First-principles data

Calculations on O8 Sc2 V3 [C2/m] with r2SCAN yield a largest local moment of 1.22 μ_B, a magnetization of 0.00 T, a modulus of the electron spin polarization P(EF) of 0.00 % and an energy change from FM to the most stable non-FM ordering of -15 meV per magnetic atom.
With r2SCAN, we obtain for Mo1 O48 Pb16 Ti15 [Fmm2] a largest local moment of 0.82 μ_B, a magnetization of 0.00 T and an energy change from FM to the most stable non-FM ordering of -4 meV per magnetic atom.
Calculations on Cu15 Lu16 Ni1 O48 [P-1] with r2SCAN+U (remark: the magnetic order is undecided) yield a largest local moment of 0.98 μ_B, a magnetization of 0.01 T and an energy change from FM to the most stable non-FM ordering of 0.0 meV per magnetic atom.
Calculations on Li16 Mn1 S32 Tl15 Zn16 [P1] with r2SCANh (remark: the magnetic order is undecided) yield a largest local moment of 4.71 μ_B and a magnetization of 0.04 T.
With r2SCAN, we obtain for B2 Gd1 H1 O5 [P21/c] a largest local moment of 6.85 μ_B, a magnetization of 0.00 T and an energy change from FM to the most stable non-FM ordering of -1 meV per magnetic atom.
With r2SCAN, we obtain for Bi1 Ge15 O56 Sc16 [R-3m] (remark: the magnetic order is undecided) a largest local moment of 0.13 μ_B and a magnetization of 0.01 T.
Calculations on Co5 Ga1 Mn4 [C2/m] with r2SCAN yield a largest local moment of 2.98 μ_B, a magnetization of 1.64 T, a modulus of the electron spin polarization P(EF) of 68 % and an energy change from FM to the most stable non-FM ordering of 27 meV per magnetic atom.
Calculations on Fe1 P27 Zr26 [Fm-3m] with PBEsol yield a largest local moment of 2.74 μ_B, a magnetization of 0.04 T, a modulus of the electron spin polarization P(EF) of 8 % and an energy change from FM to the most stable non-FM ordering of 18 meV per magnetic atom.
With r2SCAN, we obtain for Ag1 Co2 La2 [Cmmm] a largest local moment of 1.54 μ_B, a magnetization of 0.00 T, a modulus of the electron spin polarization P(EF) of 0.00 % and an energy change from FM to the most stable non-FM ordering of -29 meV per magnetic atom.
With r2SCAN+U, we obtain for Ni4 O9 Ta2 [P-3c1] a largest local moment of 1.70 μ_B, a magnetization of 0.00 T and an energy change from FM to the most stable non-FM ordering of -7 meV per magnetic atom.
With r2SCAN, we obtain for Fe4Al3Si [I4/mmm] a largest local moment of 1.80 μ_B, a magnetization of 0.00 T, a modulus of the electron spin polarization P(EF) of 0.00 % and an energy change from FM to the most stable non-FM ordering of -37 meV per magnetic atom.
Calculations on C1 La2 [Fd-3m] with r2SCAN (remark: the magnetic order is undecided) yield a largest local moment of 0.15 μ_B, a magnetization of 0.18 T and a modulus of the electron spin polarization P(EF) of 53 %.
With HSE06, we obtain for orthorhombic neodymium manganite (remark: 4f moments left out) a largest local moment of 3.28 μ_B, a magnetization of 0.00 T and an energy change from FM to the most stable non-FM ordering of -7 meV per magnetic atom. In the lab, NdMnO3 (Pnma) shows an ordered moment of 4.1 μB (orthorhombic perovskite, for Mn, 2 K, A-type antiferromagnetic Mn order, neutron powder diffraction).
Calculations on ZrCuSiAs-type LaMnAsO [P4/nmm] with r2SCAN yield a largest local moment of 3.91 μ_B, a magnetization of 0.00 T and an energy change from FM to the most stable non-FM ordering of -475 meV per magnetic atom. As measured, LaMnAsO (P4/nmm) has an ordered moment of 3.34 μB (ZrCuSiAs type, for Mn, neutron scattering).
Calculations on La8MnIr24Ga15 [Cmm2] with r2SCAN (remark: the magnetic order is undecided) yield a largest local moment of 3.47 μ_B, a magnetization of 0.05 T, a modulus of the electron spin polarization P(EF) of 0.00 % and an energy change from FM to the most stable non-FM ordering of -1 meV per magnetic atom.
Calculations on Y3VO6 [Cmc21] with r2SCAN (remark: the magnetic order is undecided) yield a largest local moment of 1.42 μ_B, a magnetization of 0.17 T and an energy change from FM to the most stable non-FM ordering of 0.0 meV per magnetic atom.
With r2SCAN+U, we obtain for B2 Ge1 Ni5 O10 [Pnma] a largest local moment of 1.70 μ_B, a magnetization of 0.00 T and an energy change from FM to the most stable non-FM ordering of -18 meV per magnetic atom.
With r2SCAN+U, we obtain for fresnoite-type Rb2V3O8 (remark: the magnetic order is undecided) a largest local moment of 0.66 μ_B, a magnetization of 0.05 T and an energy change from FM to the most stable non-FM ordering of 0.0 meV per magnetic atom.
With r2SCAN, we obtain for As32 Be16 Ge7 Sn8 Tc1 [P-4] (remark: the magnetic order is undecided) a largest local moment of 0.69 μ_B, a magnetization of 0.01 T and an energy change from FM to the most stable non-FM ordering of -1 meV per magnetic atom.
Calculations on Ga3 Zr5 [P63/mcm] with r2SCAN yield a largest local moment of 0.24 μ_B, a magnetization of 0.09 T, a modulus of the electron spin polarization P(EF) of 13 % and an energy change from FM to the most stable non-FM ordering of 5 meV per magnetic atom.
With r2SCAN+rVV10, we obtain for Ru11TcO48 [P1] (remark: the magnetic order is undecided) a largest local moment of 0.69 μ_B, a magnetization of 0.01 T and an energy change from FM to the most stable non-FM ordering of 0.0 meV per magnetic atom.
Calculations on Ge1 P64 V15 [C2] with r2SCAN (remark: the magnetic order is undecided) yield a largest local moment of 1.71 μ_B and a magnetization of 0.01 T.
With r2SCAN+rVV10, we obtain for fergusonite gadolinium orthoniobate a largest local moment of 6.88 μ_B, a magnetization of 0.00 T and an energy change from FM to the most stable non-FM ordering of -1 meV per magnetic atom.
Calculations on As27 Ga26 Hf1 [F-43m] with r2SCAN yield a largest local moment of 0.30 μ_B, a magnetization of 0.01 T, a modulus of the electron spin polarization P(EF) of 91 % and an energy change from FM to the most stable non-FM ordering of 16 meV per magnetic atom.